According to r2SCAN, hexagonal La3AlVS7 (space group P6_3, No. 173) has a root-mean-square displacement of La along one axis at 0 K of 0.037 Å, a root-mean-square displacement of Al along one axis at 0 K of 0.051 Å, a root-mean-square displacement of V along one axis at 0 K of 0.044 Å and a root-mean-square displacement of S along one axis at 0 K of 0.052 Å.
According to r2SCAN, beta-bismuth orthotantalate has a root-mean-square displacement of Bi along one axis at 0 K of 0.033 Å, a root-mean-square displacement of Ta along one axis at 0 K of 0.027 Å and a root-mean-square displacement of O along one axis at 0 K of 0.059 Å.
At the r2SCAN level, walstromite (BaCa2Si3O9) shows a root-mean-square displacement of Ba along one axis at 0 K of 0.038 Å, a root-mean-square displacement of Ca along one axis at 0 K of 0.049 Å, a root-mean-square displacement of Si along one axis at 0 K of 0.042 Å and a root-mean-square displacement of O along one axis at 0 K of 0.058 Å.
According to r2SCAN, Ba3Lu4O9 (space group R32) has a root-mean-square displacement of Ba along one axis at 0 K of 0.043 Å, a root-mean-square displacement of Lu along one axis at 0 K of 0.029 Å and a root-mean-square displacement of O along one axis at 0 K of 0.064 Å.
According to r2SCAN, tetragonal BaPr2ZnO5 (space group I4/mcm, No. 140) has a root-mean-square displacement of Ba along one axis at 0 K of 0.038 Å, a root-mean-square displacement of Pr along one axis at 0 K of 0.031 Å, a root-mean-square displacement of Zn along one axis at 0 K of 0.039 Å and a root-mean-square displacement of O along one axis at 0 K of 0.062 Å.
At the r2SCAN level, marcasite-type iron diselenide shows a root-mean-square displacement of Fe along one axis at 0 K of 0.036 Å and a root-mean-square displacement of Se along one axis at 0 K of 0.035 Å.
At the r2SCAN level, orthorhombic CsP4N7 (space group Pnma, No. 62) shows a root-mean-square displacement of Cs along one axis at 0 K of 0.038 Å, a root-mean-square displacement of P along one axis at 0 K of 0.037 Å and a root-mean-square displacement of N along one axis at 0 K of 0.052 Å.
According to r2SCAN+rVV10, antiperovskite Sr3GeO (space group Pnma, No. 62) has a root-mean-square displacement of Sr along one axis at 0 K of 0.045 Å, a root-mean-square displacement of Ge along one axis at 0 K of 0.048 Å and a root-mean-square displacement of O along one axis at 0 K of 0.061 Å.